DFT results

According to DFT-r2SCAN, YMg2Au4In in R-3m has a bulk modulus of 82 GPa.

According to DFT-r2SCAN, Ce2PS in I41/amd has a resistivity times mean free path along worst axis of 25.3 ×10⁻¹⁶ Ω m².

At the DFT-r2SCAN level, Fe2Rh6Pt in C2/m shows a field gradient Vzz (Fe) of -1.11 ×10²¹ V/m² and a field gradient's asymmetry (Fe) of 0.24.

At the r2SCAN+U level, BaSr2CrF8 in P-1 shows a site moments (Cr) of 3.09 μB.

According to r2SCAN+rVV10 shifted to the HSE06 gap, Y2PbAt2 in R-3m has a computed onset above band gap of 0.59 eV, an onset of direct absorption at 10 per μm of 1.04 eV, a direct absorption at 589 nm of 21 per μm and an efficiency of an ideal solar cell 0.5 μm thick by direct absorption of 7.6 %.

According to r2SCAN+rVV10, C3H6ClNO in P21/c has a quadrupole coupling size (N) of 2.54 MHz, a highest NQR line (N) of 2.17 MHz, a field gradient Vzz (Cl) of 33.7 ×10²¹ V/m², a field gradient's asymmetry (Cl) of 0.00, a quadrupole coupling size (Cl) of 66.5 MHz and a highest NQR line (Cl) of 33.2 MHz.

According to r2SCAN+rVV10, Y3InS in Pnma has an electrons per atom (filled shells, Y 4d) of 2.1, a band centre from the Fermi level (filled shells, Y 4d) of -2.08 eV, an electrons per atom (filled shells, In 5s) of 1.2, a band centre from the Fermi level (filled shells, In 5s) of -5.54 eV, an electrons per atom (filled shells, In 5p) of 2.6 and a band centre from the Fermi level (filled shells, In 5p) of -1.55 eV.

According to DFT-r2SCAN, Hf3P2 in Pnma has a reflectance (450 nm) of 43 %, a reflectance (550 nm) of 50 %, a reflectance (633 nm) of 51 % and a reflectance (650 nm) of 52 %.

At the r2SCAN+U level, BaW(PO4)2 in C2/m shows a sizes of spin moments (with spin-orbit coupling, W) of 0.90 μB.

According to DFT-r2SCAN, Mg2Au3Ga in P-3m1 has an interband ε2 (0.5 eV) of 105, an interband ε2 (0.75 eV) of 70, an interband ε2 (1 eV) of 45, an interband ε2 (1.25 eV) of 32, an interband ε2 (1.5 eV) of 34 and an interband ε2 (2 eV) of 24.

According to DFT-r2SCAN, Zr9Re4P in P63/mmc has a net moment of 0.05 μB per atom.

At the r2SCAN+U level, GaV2O5 in P-1 shows a net moment of 0.00 μB per atom.

According to DFT-r2SCAN, Sc2GaGe2 in Immm has a reflectance (450 nm) of 52 %, a reflectance (550 nm) of 52 %, a reflectance (633 nm) of 56 % and a reflectance (650 nm) of 55 %.

At the r2SCAN+rVV10 shifted to the HSE06 gap level, K3Ho2ErSe6 in C2/m shows a refractive index at 589 nm (perpendicular to the ab plane) of 2.30, a refractive index at 589 nm (along b) of 2.47 and a refractive index at 589 nm (along a) of 2.47.

According to r2SCAN+U, NdCrTeO6 in P-31c has a shear modulus of 69.7 GPa, a Young's modulus of 182 GPa, a Poisson ratio of 0.30, a density of 5.94 g/cm³, a hydrostatic bulk modulus of 151 GPa and a universal anisotropy index of 0.73.

At the r2SCAN+U level, K2Co(H2P2O7)2·2H2O in P-1 shows an electron density of states mass of 18 m_e, an effective density of conduction states at 300 K of 1.9e+21 per cm³, a distance to the next conduction band of its spin of 0.94 eV, a distance to the conduction bottom of the other spin of 0.91 eV, a hole density of states mass of 13 m_e and an effective density of valence states at 300 K of 1.1e+21 per cm³.